DFT results

C<sub>2</sub>H<sub>2</sub>BrN<sub>3</sub>Zn (P2<sub>1</sub>/c); r2SCAN+rVV10; B/G ratio: 2.57; longitudinal wave speed c<sub>L</sub>: 2.91 km/s; transverse speed of sound: 1.47 km/s; average sound velocity: 1.65 km/s; Debye temperature θ<sub>D</sub>: 201 K; minimum phonon thermal conductivity: 0.54 W m-1 K-1
Ti<sub>3</sub>Ni<sub>4</sub>P<sub>4</sub> (Pm); r²SCAN (remark: metallic, and in good metals electrons carry most of the heat); B/G ratio: 1.80; longitudinal wave speed c<sub>L</sub>: 7.30 km/s; transverse speed of sound: 4.12 km/s; average sound velocity: 4.58 km/s; Debye temperature θ<sub>D</sub>: 579 K; minimum phonon thermal conductivity: 1.6 W m-1 K-1
Ti3IrTe6 (R-3); r²SCAN (remark: metallic, and in good metals electrons carry most of the heat); B/G ratio: 1.37; longitudinal wave speed c<sub>L</sub>: 3.85 km/s; transverse speed of sound: 2.34 km/s; average sound velocity: 2.58 km/s; Debye temperature θ<sub>D</sub>: 265 K; minimum phonon thermal conductivity: 0.56 W m-1 K-1
Cu<sub>2</sub>Cr<sub>3</sub>NbS<sub>8</sub> (P222<sub>1</sub>); r²SCAN (remark: metallic, and in good metals electrons carry most of the heat); B/G ratio: 2.33; longitudinal wave speed c<sub>L</sub>: 5.84 km/s; transverse speed of sound: 3.05 km/s; average sound velocity: 3.42 km/s; Debye temperature θ<sub>D</sub>: 391 K; minimum phonon thermal conductivity: 0.98 W m-1 K-1
BaGa (P-1); r²SCAN (remark: metallic, and in good metals electrons carry most of the heat); B/G ratio: 1.80; longitudinal wave speed c<sub>L</sub>: 2.94 km/s; transverse speed of sound: 1.66 km/s; average sound velocity: 1.85 km/s; Debye temperature θ<sub>D</sub>: 171 K; minimum phonon thermal conductivity: 0.34 W m-1 K-1
Ag<sub>2</sub>HgGeTe<sub>4</sub> (I-4); r2SCAN+rVV10; B/G ratio: 3.42; longitudinal wave speed c<sub>L</sub>: 3.14 km/s; transverse speed of sound: 1.44 km/s; average sound velocity: 1.62 km/s; Debye temperature θ<sub>D</sub>: 152 K; minimum phonon thermal conductivity: 0.33 W m-1 K-1
C<sub>6</sub>H<sub>6</sub>CdN<sub>4</sub>O<sub>4</sub> (P-1); r2SCAN+rVV10; B/G ratio: 3.09; longitudinal wave speed c<sub>L</sub>: 3.45 km/s; transverse speed of sound: 1.64 km/s; average sound velocity: 1.84 km/s; Debye temperature θ<sub>D</sub>: 251 K; minimum phonon thermal conductivity: 0.78 W m-1 K-1
Mg3In2Sn3 (Immm); r²SCAN (remark: metallic, and in good metals electrons carry most of the heat); B/G ratio: 4.57; longitudinal wave speed c<sub>L</sub>: 3.29 km/s; transverse speed of sound: 1.35 km/s; average sound velocity: 1.53 km/s; Debye temperature θ<sub>D</sub>: 158 K; minimum phonon thermal conductivity: 0.40 W m-1 K-1
Rh<sub>5</sub>PtGa<sub>6</sub> (Immm); r²SCAN (remark: metallic, and in good metals electrons carry most of the heat); B/G ratio: 3.00; longitudinal wave speed c<sub>L</sub>: 5.13 km/s; transverse speed of sound: 2.46 km/s; average sound velocity: 2.77 km/s; Debye temperature θ<sub>D</sub>: 344 K; minimum phonon thermal conductivity: 0.97 W m-1 K-1
Ta<sub>3</sub>FeAl<sub>2</sub>C (Fd-3m); r²SCAN (remark: metallic, and in good metals electrons carry most of the heat); B/G ratio: 1.31; longitudinal wave speed c<sub>L</sub>: 6.08 km/s; transverse speed of sound: 3.74 km/s; average sound velocity: 4.13 km/s; Debye temperature θ<sub>D</sub>: 512 K; minimum phonon thermal conductivity: 1.3 W m-1 K-1
MgNi<sub>6</sub>Si<sub>6</sub> (P6/mmm); r²SCAN (remark: metallic, and in good metals electrons carry most of the heat); B/G ratio: 2.07; longitudinal wave speed c<sub>L</sub>: 7.15 km/s; transverse speed of sound: 3.87 km/s; average sound velocity: 4.32 km/s; Debye temperature θ<sub>D</sub>: 563 K; minimum phonon thermal conductivity: 1.6 W m-1 K-1
SrCoF5 (C2/c); r2SCAN+U; B/G ratio: 2.72; longitudinal wave speed c<sub>L</sub>: 5.11 km/s; transverse speed of sound: 2.54 km/s; average sound velocity: 2.85 km/s; Debye temperature θ<sub>D</sub>: 338 K; minimum phonon thermal conductivity: 0.90 W m-1 K-1
GaSbO<sub>3</sub> (Cc); r²SCAN; B/G ratio: 1.08; longitudinal wave speed c<sub>L</sub>: 4.20 km/s; transverse speed of sound: 2.70 km/s; average sound velocity: 2.97 km/s; Debye temperature θ<sub>D</sub>: 360 K; minimum phonon thermal conductivity: 0.89 W m-1 K-1
BaTl<sub>4</sub> (C2/m); r²SCAN (remark: metallic, and in good metals electrons carry most of the heat); B/G ratio: 2.84; longitudinal wave speed c<sub>L</sub>: 2.17 km/s; transverse speed of sound: 1.06 km/s; average sound velocity: 1.19 km/s; Debye temperature θ<sub>D</sub>: 111 K; minimum phonon thermal conductivity: 0.24 W m-1 K-1
barium bismuthate (C2/m); r²SCAN (remark: metallic, and in good metals electrons carry most of the heat); B/G ratio: 1.49; longitudinal wave speed c<sub>L</sub>: 4.05 km/s; transverse speed of sound: 2.41 km/s; average sound velocity: 2.67 km/s; Debye temperature θ<sub>D</sub>: 309 K; minimum phonon thermal conductivity: 0.75 W m-1 K-1
rubidium tetrafluoroaluminate (P4/mbm); r²SCAN; B/G ratio: 1.42; longitudinal wave speed c<sub>L</sub>: 5.13 km/s; transverse speed of sound: 3.09 km/s; average sound velocity: 3.42 km/s; Debye temperature θ<sub>D</sub>: 425 K; minimum phonon thermal conductivity: 1.1 W m-1 K-1
Ho<sub>2</sub>Ni<sub>2</sub>Sn (P4/mbm); r²SCAN (remark: metallic, and in good metals electrons carry most of the heat); B/G ratio: 2.47; longitudinal wave speed c<sub>L</sub>: 3.90 km/s; transverse speed of sound: 2.00 km/s; average sound velocity: 2.24 km/s; Debye temperature θ<sub>D</sub>: 249 K; minimum phonon thermal conductivity: 0.61 W m-1 K-1
C<sub>13</sub>H<sub>9</sub>CoN<sub>5</sub>O<sub>5</sub> (C2/c); r2SCAN+rVV10; B/G ratio: 2.32; longitudinal wave speed c<sub>L</sub>: 5.16 km/s; transverse speed of sound: 2.70 km/s; average sound velocity: 3.02 km/s; Debye temperature θ<sub>D</sub>: 427 K; minimum phonon thermal conductivity: 1.3 W m-1 K-1
Zn3Al24O40 (Cm); r²SCAN (remark: metallic, and in good metals electrons carry most of the heat); B/G ratio: 1.97; longitudinal wave speed c<sub>L</sub>: 9.30 km/s; transverse speed of sound: 5.11 km/s; average sound velocity: 5.70 km/s; Debye temperature θ<sub>D</sub>: 805 K; minimum phonon thermal conductivity: 2.4 W m-1 K-1
VFeSi (Amm2); r²SCAN (remark: metallic, and in good metals electrons carry most of the heat); B/G ratio: 1.81; longitudinal wave speed c<sub>L</sub>: 7.18 km/s; transverse speed of sound: 4.05 km/s; average sound velocity: 4.50 km/s; Debye temperature θ<sub>D</sub>: 582 K; minimum phonon thermal conductivity: 1.6 W m-1 K-1
VMo<sub>4</sub>Si<sub>3</sub> (I4/mcm); r²SCAN (remark: metallic, and in good metals electrons carry most of the heat); B/G ratio: 1.87; longitudinal wave speed c<sub>L</sub>: 7.43 km/s; transverse speed of sound: 4.15 km/s; average sound velocity: 4.62 km/s; Debye temperature θ<sub>D</sub>: 572 K; minimum phonon thermal conductivity: 1.5 W m-1 K-1
Cu<sub>3</sub>In<sub>3</sub>O<sub>8</sub> (P2<sub>1</sub>/c); r²SCAN; B/G ratio: 2.62; longitudinal wave speed c<sub>L</sub>: 5.83 km/s; transverse speed of sound: 2.94 km/s; average sound velocity: 3.29 km/s; Debye temperature θ<sub>D</sub>: 427 K; minimum phonon thermal conductivity: 1.2 W m-1 K-1
Pr<sub>2</sub>Ga (Pnma); r²SCAN (remark: metallic, and in good metals electrons carry most of the heat); B/G ratio: 2.63; longitudinal wave speed c<sub>L</sub>: 3.25 km/s; transverse speed of sound: 1.63 km/s; average sound velocity: 1.83 km/s; Debye temperature θ<sub>D</sub>: 177 K; minimum phonon thermal conductivity: 0.38 W m-1 K-1
GdRu<sub>2</sub>P<sub>2</sub> (I4/mmm); r²SCAN (remark: metallic, and in good metals electrons carry most of the heat); B/G ratio: 1.54; longitudinal wave speed c<sub>L</sub>: 5.83 km/s; transverse speed of sound: 3.44 km/s; average sound velocity: 3.81 km/s; Debye temperature θ<sub>D</sub>: 453 K; minimum phonon thermal conductivity: 1.1 W m-1 K-1
VNi4Pt4 (I4/mmm); r²SCAN (remark: metallic, and in good metals electrons carry most of the heat); B/G ratio: 2.33; longitudinal wave speed c<sub>L</sub>: 5.00 km/s; transverse speed of sound: 2.61 km/s; average sound velocity: 2.92 km/s; Debye temperature θ<sub>D</sub>: 370 K; minimum phonon thermal conductivity: 1.0 W m-1 K-1
LiYbPb (P-6m2); r²SCAN (remark: metallic, and in good metals electrons carry most of the heat); B/G ratio: 1.13; longitudinal wave speed c<sub>L</sub>: 3.11 km/s; transverse speed of sound: 1.98 km/s; average sound velocity: 2.18 km/s; Debye temperature θ<sub>D</sub>: 223 K; minimum phonon thermal conductivity: 0.46 W m-1 K-1
InAlO3 (P63/mmc); r²SCAN; B/G ratio: 2.10; longitudinal wave speed c<sub>L</sub>: 7.65 km/s; transverse speed of sound: 4.13 km/s; average sound velocity: 4.61 km/s; Debye temperature θ<sub>D</sub>: 619 K; minimum phonon thermal conductivity: 1.8 W m-1 K-1
YMgPd<sub>5</sub>As<sub>2</sub> (P4/mmm); r²SCAN (remark: metallic, and in good metals electrons carry most of the heat); B/G ratio: 3.74; longitudinal wave speed c<sub>L</sub>: 4.49 km/s; transverse speed of sound: 2.00 km/s; average sound velocity: 2.25 km/s; Debye temperature θ<sub>D</sub>: 261 K; minimum phonon thermal conductivity: 0.72 W m-1 K-1
Y<sub>4</sub>GeBiTe<sub>2</sub> (P2/m); r2SCAN+rVV10 (remark: metallic, and in good metals electrons carry most of the heat); B/G ratio: 1.59; longitudinal wave speed c<sub>L</sub>: 4.31 km/s; transverse speed of sound: 2.52 km/s; average sound velocity: 2.80 km/s; Debye temperature θ<sub>D</sub>: 271 K; minimum phonon thermal conductivity: 0.55 W m-1 K-1
BaCaVO(PO<sub>4</sub>)<sub>2</sub> (P2<sub>1</sub>/c); r2SCAN+U; B/G ratio: 2.18; longitudinal wave speed c<sub>L</sub>: 5.94 km/s; transverse speed of sound: 3.17 km/s; average sound velocity: 3.54 km/s; Debye temperature θ<sub>D</sub>: 447 K; minimum phonon thermal conductivity: 1.2 W m-1 K-1
Ni<sub>3</sub>Ir<sub>7</sub> (C2/m); r²SCAN (remark: metallic, and in good metals electrons carry most of the heat); B/G ratio: 1.98; longitudinal wave speed c<sub>L</sub>: 5.25 km/s; transverse speed of sound: 2.89 km/s; average sound velocity: 3.22 km/s; Debye temperature θ<sub>D</sub>: 404 K; minimum phonon thermal conductivity: 1.1 W m-1 K-1
AgMoSbO<sub>6</sub> (P-31c); r²SCAN; B/G ratio: 3.41; longitudinal wave speed c<sub>L</sub>: 4.35 km/s; transverse speed of sound: 1.99 km/s; average sound velocity: 2.25 km/s; Debye temperature θ<sub>D</sub>: 283 K; minimum phonon thermal conductivity: 0.83 W m-1 K-1